Calculated properties

[HSE06] ZrSiO4 (space group I41/amd), F on O's site next to Y on Zr's site, charge +1, spin 1/2, about C1 symmetry, nucleus: Zr with 8 O at 2.07 to 2.31 Å, 2.2 Å from the atom with the most spin (remark: the isotropic part lacks core polarization): axial hyperfine parameter b of ⁹¹Zr (defined by A∥ = a + 2b) = 0.62 MHz
[r²SCAN on HSE06 geometries] hafnia (HfO2) (space group Pca21), (Sc_{Hf}–Zr_{Hf}) defect complex, charge 0, spin 1/2, about C1 symmetry, nucleus: Zr with 7 O at 2.02 to 2.29 Å, part of the defect, 3.73 Å from the atom with the most spin (remark: the electron may be partly the host's own; the isotropic part lacks core polarization; in a test radical the isotropic part was over 25% off the all-electron value): axial hyperfine parameter b of ⁹¹Zr (defined by A∥ = a + 2b) = -0.11 MHz
[DD-PBE0 on HSE06 geometries] monoclinic ZrO2 (space group P21/c), La on Zr's site next to Ti on Zr's site, charge -2, spin 1/2, about C1 symmetry, nucleus: Zr with 7 O at 2.05 to 2.32 Å, 3.55 Å from the atom with the most spin (remark: hardly checked against measurements for such a metal; the isotropic part lacks core polarization): axial hyperfine parameter b of ⁹¹Zr (defined by A∥ = a + 2b) = -0.35 MHz
[r²SCAN on HSE06 geometries] HfZrO4 (space group Pc), La on Hf's site next to a vacancy of O, polar orthorhombic phase, Hf and Zr in alternate (001) planes, charge -2, spin 1/2, on the O site with 2 Hf and 1 Zr at a mean 2.11 Å, about C1 symmetry, nucleus: Zr with 7 O at 2.00 to 2.29 Å, with the most spin (remark: hardly checked against measurements for such a metal; the orbital term is left out, and may be large; the isotropic part lacks core polarization; in a test radical the isotropic part was over 25% off the all-electron value): axial hyperfine parameter b of ⁹¹Zr (defined by A∥ = a + 2b) = -9.30 MHz